Computed values

| Formula | Space group | Case | Theory | Remark | Mean voltage with Li down to 0.05 V by the RPA [V] |
|---|---|---|---|---|---|
| Ta2NbO8 | C2/m | reaction: anode_Li | the RPA on a reaction (on r2SCAN's orbitals, with some energies from r2SCAN) | from its rivals | 1.15 |
| Nb3S4 | P63/m | reaction: anode_Li | the RPA on a reaction (on r2SCAN's orbitals) | - | 1.22 |
| Cu4Ti3O8 | R-3m | reaction: anode_Li | the RPA on a reaction (on r2SCAN's orbitals, with some energies from r2SCAN) | from its rivals | 1.12 |